According to r2SCAN+rVV10, the band of the symmetric Hf-Cl stretch of Cl bonded to Hf (one mode per cell) at the reacting site after the step O-H* + HfCl4 → O-HfCl3* + HCl on α-quartz SiO<sub>2</sub>(0001) slab with geminal silanols at 9.7 per nm² (1.4 nm² cell) (remark: such values missed their lab check in r2SCAN+rVV10; the product may have lower forms; less sure, as it couples to atoms that were held) has a harmonic frequency of 359 cm-1 and a harmonic band position after H → D exchange of 360 cm-1.